{"formula": "4H-silicon carbide", "sg": "P6_3mc", "case": "B at the Si position, 4H polytype, hexagonal (h) Si site, charge -1", "xc": "PBEsol", "B self-force constant along the softest principal axis [eV/Å²]": 15.3, "intermediate principal value of the onsite force-constant tensor Φii of the boron atom [eV/Å²]": 16.0, "on-site force constant of B along the stiffest direction [eV/Å²]": 16.0}
{"formula": "zinc-blende InAs", "sg": "F-43m", "case": "B on As's site, charge -2", "xc": "PBEsol", "remark": "the host's gap nearly or wholly closes in this functional", "diagonal element of the isotropic on-site force-constant matrix of B [eV/Å²]": 11.0}